Simulation summary

crystal & symmetry & theory & result \\
\hline
monoclinic C$_{10}$H$_{22}$N$_{2}$O$_{4}$Zn & C2/c, no. 15 & r2SCAN+rVV10 & distance to the next valence band 0.00 eV \\
RbTeS3 & P-1 & r2SCAN+rVV10 & energy above hull 6 meV/atom; cohesive energy 3.04 eV/atom; density 3.52 g/cm³; formation energy with spin-orbit coupling -0.517 eV/atom \\
monoclinic Sr$_{2}$InIO$_{6}$ & C2/m, no. 12 & r²SCAN & hole mass (along b) 0.58 m_e; hole mass (at 3° from c) 0.72 m_e; hole mass (at 3° from the normal to the bc plane) 6.2 m_e \\
trigonal LiCeBe$_{2}$H$_{8}$ & P$\bar{3}$, no. 147 & r²SCAN & energy of formation -0.4 eV per atom \\
orthorhombic BaCa$_{2}$RuO$_{5}$ & Immm, no. 71 & r²SCAN & nearest neighbours (Ru–O) 1.94 Å; nearest neighbours (Ca–O) 2.30 Å; nearest neighbours (Ba–O) 2.88 Å \\
monoclinic PtSnS$_{4}$ & P2/m, no. 10 & r2SCAN+rVV10 & mean Bader charge (Pt) 0.54 e; mean Bader charge (Sn) 1.65 e; mean Bader charge (S) -0.55 e \\
hexagonal PrNi$_{4}$B & P6/mmm, no. 191 & r²SCAN & energy of formation -0.4 eV per atom \\
Ca3P2S8 & P-3m1 & r2SCAN with spin–orbit coupling & valence spin splitting 0.00 meV; valence spin splitting coefficient α 0.00 eV Å; conduction spin splitting 0.00 meV; conduction spin splitting coefficient α 0.00 eV Å \\
monoclinic TlGa(SeO$_{4}$)$_{2}$ & C2/m, no. 12 & r²SCAN & elastic constant (C11) 69.1 GPa; elastic constant (C12) 35.8 GPa; elastic constant (C13) 12.7 GPa; elastic constant (C22) 154 GPa; elastic constant (C23) 26.3 GPa; elastic constant (C33) 49.3 GPa \\
hexagonal MoFeP$_{2}$ & P6$_{3}$/mmc, no. 194 & r²SCAN & field gradient Vzz (Mo) -2.23 ×10²¹ V/m²; field gradient's asymmetry (Mo) 0.00; quadrupole coupling size (Mo) 1.18 MHz; highest NQR line (Mo) 0.355 MHz; field gradient Vzz (Fe) -2.27 ×10²¹ V/m²; field gradient's asymmetry (Fe) 0.00 \\
rhombohedral RbPbCo$_{2}$Br$_{8}$ & R$\bar{3}$, no. 148 & r2SCAN+U+rVV10 & states at the Fermi level per eV per atom of its element (Pb 6s) 0.71; states at the Fermi level per eV per atom of its element (Pb 6p) 0.006; states at the Fermi level per eV per atom of its element (Co 3d) 0.41; states at the Fermi level per eV per atom of its element (Br 4p) 0.72 \\
orthorhombic Pd$_{6}$Au$_{5}$Bi & Immm, no. 71 & r²SCAN & unscreened plasma energy of free electrons 4.59 eV; least unscreened plasma energy over polarisations 4.05 eV; plasmonic quality −ε1/ε2 at 633 nm 0.46; sunlight absorbed by an opaque piece 35 %; daylight through a 10 nm film 26 %; width of hyperbolic range 0.00 eV \\